DFT results

BaYMn$_2$O$_6$ [P4/mmm]
functional: PBEsol
single-crystal elastic constant C12: 125.0 GPa
single-crystal elastic constant C13: 109.3 GPa
single-crystal elastic constant C33: 319.0 GPa
single-crystal elastic constant C44: 102.2 GPa
Poisson's ratio (Voigt–Reuss–Hill average): 0.262
speed of sound (longitudinal, polycrystalline): 7.016 km s⁻¹

PuTe [Pm-3m]
functional: PBEsol
single-crystal elastic constant C12: 42.63 GPa
single-crystal elastic constant C44: 39.16 GPa
largest atomic spin magnetic moment: 5.375 μB
Poisson's ratio (Voigt–Reuss–Hill average): 0.261
speed of sound (longitudinal, polycrystalline): 3.154 km s⁻¹
transverse wave speed c$_T$ in a polycrystalline solid: 1.794 km s⁻¹

CoPt$_2$Pd [P4/mmm]
functional: PBEsol
single-crystal elastic constant C12: 130.1 GPa
single-crystal elastic constant C13: 193.0 GPa
single-crystal elastic constant C33: 337.8 GPa
single-crystal elastic constant C44: 118.5 GPa
largest atomic spin magnetic moment: 1.967 μB
orbital magnetic moment of the most magnetic element: 0.054 μB

HfMnCoRh [F-43m]
functional: r2SCAN
single-crystal elastic constant C12: 143.6 GPa
single-crystal elastic constant C44: 94.91 GPa
largest atomic spin magnetic moment: 3.848 μB
Poisson's ratio (Voigt–Reuss–Hill average): 0.323
speed of sound (longitudinal, polycrystalline): 4.888 km s⁻¹
transverse wave speed c$_T$ in a polycrystalline solid: 2.497 km s⁻¹